Calculated properties

Crystal, System, Functional, Remark, Result
"N replacing O, plus added H, near the interface of an amorphous Al2O3 layer on amorphous InGa3Zn2O8", 2.5 angstroms inside the InGa3Zn2O8 (amorphous) from interface 1, HSE06, one site in one model; the passivant doesn't stay bonded at the defect, integrated spin density in charge state +6 0.00 Bohr magnetons
O dangling bond (backed by one Si) with added F near the interface of SiO2 on Si(001) (model 3), 5.4 angstroms inside the SiO2 (amorphous) from interface 1, HSE06, one site in one model; the passivant doesn't stay bonded at the defect; the defect moves or rebonds away from this site, "integrated spin density in charge state -2 0.00 Bohr magnetons; shortest bond length of the F atom, to Si, charge state -2 1.692 angstrom; IAO partial charge on F (charge state -2) -0.62 e"
N vacancy near the interface of SiO2 on Si3N4 (model 2), "4.9 Å from interface 2 in a-Si3N4, coordinated by 3 Si", HSE06, one site in one model, "integrated spin density in charge state -1 0.00 Bohr magnetons; d_min(Si–Si) across the vacancy, q = -1 2.28 angstrom"
Ga vacancy with added H near the interface of amorphous SiO2 on β-Ga2O3(-201), distance into β-Ga2O3 from interface 1: 2.5 Å, HSE06, one site in one model, "integrated spin density in charge state +1 1 Bohr magnetons; shortest bond length of the H atom, to O, charge state +1 0.968 angstrom; IAO partial charge on H (charge state +1) 0.41 e; peak single-atom spin from Hirshfeld population analysis, on O, in the +1 charge state 0.69 Bohr magnetons"
one Cl atom on suspended graphene containing a double vacancy with its 4 rim C atoms replaced by N, at the saddle point for passage through the sheet, RPBE-D3(0) on r²SCAN+rVV10 geometries, the spin state depends on the k-mesh, total magnetic moment 0.92 Bohr magnetons
Si dangling bond (backed by three C) with added SH near the interface of SiO2 on the polar faces of 4H-SiC (model 3), "in the 4H-SiC, 0.7 Å away from interface 1 with SiO2, Si face (0001)", HSE06, one site in one model; the passivant also bonds to other atoms; its rebonding leaves an atom further out short of a bond; its depth differs with its charge, integrated spin density in charge state +2 0.00 Bohr magnetons
oxygen-vacancy–hydrogen complex near the amorphous HfO2/amorphous SiO2 interface (model no. 2), 0.3 angstroms inside the HfO2 (amorphous) from interface 1, HSE06, one site in one model, "integrated spin density in charge state 0 1 Bohr magnetons; shortest bond length of the H atom, to Si, charge state 0 1.628 angstrom; IAO partial charge on H (charge state 0) -0.22 e; peak single-atom spin from Hirshfeld population analysis, on Si, in the 0 charge state 0.31 Bohr magnetons"
extra O atom at an interstitial site near the amorphous HfO2/amorphous In3GaZn2O8 interface, "a-HfO2 side, 5.1 Å from interface 1, nearest neighbors 2 Hf and 1 O (q = 0), 3 Hf (q = -2)", HSE06, one site in one model, "integrated spin density in charge state 0 0.00 Bohr magnetons; nearest-neighbor distance of the O atom, to O, charge state 0 1.465 angstrom; IAO partial charge on O (charge state 0) -0.40 e"
interface-adjacent H interstitial in the HfO2/GaN(0001) heterostructure, "z = 1.3 Å into the a-HfO2 from interface 1, GaN Ga face (0001) against amorphous HfO2, coordination 1 O (q = +1) and 2 Hf (q = -1)", HSE06, one site in one model, "integrated spin density in charge state +1 0.00 Bohr magnetons; shortest bond length of the H atom, to O, charge state +1 1.017 angstrom; IAO partial charge on H (charge state +1) 0.38 e"
Ge dangling bond (backed by two Si and one Ge) with N in place of the Ge near the interface of SiO2 on relaxed Si0.75Ge0.25(001), 0.9 Å from interface 1 on the Si0.75Ge0.25 side, HSE06, one site in one model, "integrated spin density in charge state 0 0.00 Bohr magnetons; shortest bond length of the N atom, to Si, charge state 0 1.767 angstrom; IAO partial charge on N (charge state 0) -0.97 e"
O vacancy with 2 N in place of 2 O beside it near the interface of Al2O3 on Si(001), "located 0.2 Å into the amorphous Al2O3 film from interface 1, the upper (001) silicon surface", HSE06, one site in one model; its rebonding leaves an atom further out short of a bond, integrated spin density in charge state +2 0.00 Bohr magnetons
one P atom on free-standing monolayer h-BN with a four-atom hole (one N and its three neighbours) whose 6 rim atoms are replaced by O, at its landing site, HSE06-D3(BJ) on r²SCAN+rVV10 geometries, -, total magnetic moment 3 Bohr magnetons; calculated band gap at Γ for a periodic sheet of 68 atoms 3.81 eV
one H atom on free-standing monolayer 1H-MoS2 with O in place of one S of the upper face, where it lands from below, HSE06-D3(BJ) on r²SCAN+rVV10 geometries, -, total magnetic moment 1 Bohr magnetons; calculated band gap at Γ for a periodic sheet of 81 atoms 1.49 eV
interstitial O near the interface of amorphous Al2O3 on amorphous SiO2, "5.5 Å into the amorphous SiO2 from interface 1, bonded to 2 Si at charge +1, bonded to 2 Si at charge -2", HSE06, one site in one model; the defect moves or rebonds away from this site; its depth differs with its charge, "integrated spin density in charge state -1 1 Bohr magnetons; shortest bond length of the O atom, to Si, charge state -1 1.594 angstrom; IAO partial charge on O (charge state -1) -0.92 e; peak single-atom spin from Hirshfeld population analysis, on O, in the -1 charge state 0.58 Bohr magnetons"
an O vacancy near the interface of amorphous ZrO2 on amorphous Al2O3, "3.2 Å into the amorphous ZrO2 from interface 1, at a site bonded to 3 Zr", HSE06, one site in one model, "integrated spin density in charge state 0 0.00 Bohr magnetons; d_min(Zr–Zr) across the vacancy, q = 0 3.45 angstrom"
Ge dangling bond (backed by two Ge and one Si) with added Cl near the interface of SiO2 on relaxed Si0.25Ge0.75(001), 0.5 Å from interface 2 on the Si0.25Ge0.75 side, HSE06, one site in one model, "integrated spin density in charge state 0 0.00 Bohr magnetons; shortest bond length of the Cl atom, to Ge, charge state 0 2.173 angstrom; IAO partial charge on Cl (charge state 0) -0.29 e"
interstitial H in the near-interface region of the Al2O3/As-terminated GaAs(001) system, "3.5 Å into the amorphous Al2O3 from interface 2, the lower As-terminated (001) face of GaAs against Al2O3, bonded to 1 O at charge +1, bonded to 1 Al at charge -1", HSE06, one site in one model; its depth differs with its charge, "integrated spin density in charge state -1 0.00 Bohr magnetons; shortest bond length of the H atom, to Al, charge state -1 1.675 angstrom; IAO partial charge on H (charge state -1) -0.28 e"
"Mg replacing Ga, plus added H, near the interface of an amorphous HfO2 layer on amorphous InGaZnO4", 3.1 angstroms inside the InGaZnO4 (amorphous) from interface 1, HSE06, one site in one model, "integrated spin density in charge state +1 1 Bohr magnetons; peak single-atom spin from Hirshfeld population analysis, on O, in the +1 charge state 0.64 Bohr magnetons"
H interstitial near the Si(001) interface with HfO2, "0.7 Å into the amorphous HfO2 from interface 1, the upper (001) face of Si against HfO2, bonded to 1 O at charge +1, bonded to 1 Hf + 1 Si at charge -1", HSE06, one site in one model, "integrated spin density in charge state -1 0.00 Bohr magnetons; shortest bond length of the H atom, to Si, charge state -1 1.730 angstrom; IAO partial charge on H (charge state -1) -0.29 e"
"an extra Ca atom in hydrogenated amorphous silicon, with 10% H", "charge +2, mean over cells' lowest sites", r²SCAN, a learned potential made the glass, net spin moment 0.0 Bohr magnetons
single O vacancy near where noncrystalline Al2O3 meets the (11-20) face of ZnO, "3.5 Å from interface 2 in a-Al2O3, coordinated by 3 Al", HSE06, one site in one model, "integrated spin density in charge state +1 1 Bohr magnetons; d_min(Al–Al) across the vacancy, q = +1 2.98 angstrom; peak single-atom spin from Hirshfeld population analysis, on Al, in the +1 charge state 0.35 Bohr magnetons"
iron atom replacing molybdenum next to a missing selenium atom in a free-standing 2H-MoSe2 monolayer, -, HSE06, "may be a broken-symmetry spin state; such sites, shapes and spins missed their lab check", total spin magnetization for charge state +1 1 Bohr magnetons
"V_As near the In0.5Ga0.5P/GaAs(001) interface, with the In0.5Ga0.5P pseudomorphic", "interface 1, 7.7 Å into GaAs, 4×Ga coordination", HSE06, one site in one model, "integrated spin density in charge state 0 1 Bohr magnetons; d_min(Ga–Ga) across the vacancy, q = 0 2.89 angstrom; peak single-atom spin from Hirshfeld population analysis, on Ga, in the 0 charge state 0.32 Bohr magnetons"
"N_2O≡Si• dangling bond with added Br, near the Si4O5N2/Si(001) interface", 1.9 angstroms inside the Si4O5N2 (amorphous) from interface 1, HSE06, one site in one model, "integrated spin density in charge state 0 0.00 Bohr magnetons; shortest bond length of the Br atom, to Si, charge state 0 2.209 angstrom; IAO partial charge on Br (charge state 0) -0.21 e"
single O2 molecule on unsupported monolayer h-BN with a naphthalene-shaped ten-atom nanopore whose 8 edge atoms are singly H-passivated, "relaxed defect has out-of-plane asymmetry, one face labeled upper, at the transition state for passing through it", HSE06-D3(BJ) on r²SCAN+rVV10 geometries, the molecule can also react with the sheet, total magnetic moment 2 Bohr magnetons; calculated band gap at Γ for a periodic sheet of 94 atoms 2.60 eV
O vacancy–F complex near the amorphous Al2O3/bixbyite In2O3(001) interface, 0.0 angstroms inside the Al2O3 (amorphous) from interface 2, HSE06, one site in one model, "integrated spin density in charge state +1 0.00 Bohr magnetons; shortest bond length of the F atom, to Al, charge state +1 1.856 angstrom; IAO partial charge on F (charge state +1) -0.48 e"
H-decorated V_Ga near the interface of Al0.25Ga0.75N grown pseudomorphically on GaN(0001), "4.2 Å into the Al0.25Ga0.75N from interface 1, the Ga face, (0001), of GaN against Al0.25Ga0.75N", HSE06, one site in one model; a broken-symmetry spin state, "integrated spin density in charge state +1 1 Bohr magnetons; shortest bond length of the H atom, to N, charge state +1 1.020 angstrom; IAO partial charge on H (charge state +1) 0.29 e; peak single-atom spin from Hirshfeld population analysis, on N, in the +1 charge state 0.75 Bohr magnetons"
near-interface N vacancy complexed with 2 H atoms for Si3N4 on the polar faces of Al0.25Ga0.75N, "in the Al0.25Ga0.75N layer, 1.4 Å from its metal-polar (0001) boundary with Si3N4 (interface 1)", HSE06, one site in one model, integrated spin density in charge state -1 0.00 Bohr magnetons
"V_N near the Al0.5Ga0.5N/GaN(0001) interface, with the Al0.5Ga0.5N pseudomorphic", "in GaN, 4.2 Å from interface 1 (GaN (0001), Ga face, against Al0.5Ga0.5N), 4 Ga neighbours", HSE06, one site in one model, "integrated spin density in charge state -1 0.00 Bohr magnetons; d_min(Ga–Ga) across the vacancy, q = -1 2.67 angstrom"
Si vacancy near the Si2N2O/Si(001) interface, "5.0 Å from interface 2 into the Si, bonded to 4 Si atoms", HSE06, one site in one model; its rebonding leaves an atom further out short of a bond, "integrated spin density in charge state +2 0.00 Bohr magnetons; d_min(Si–Si) across the vacancy, q = +2 2.39 angstrom"
N on O's site with added H near the interface of amorphous HfO2 on amorphous In2O3, 2.3 Å into the amorphous In2O3 from interface 1, HSE06, one site in one model; the passivant doesn't stay bonded at the defect; its depth differs with its charge, integrated spin density in charge state +6 0.00 Bohr magnetons
indium substituting for silicon near the interface of amorphous SiO2 on amorphous InGaZnO4, "0.9 Å from interface 2 in a-SiO2, coordinated by 4 O", HSE06, one site in one model, "integrated spin density in charge state -1 0.00 Bohr magnetons; shortest bond length of the In atom, to O, charge state -1 2.011 angstrom; IAO partial charge on In (charge state -1) 1.31 e"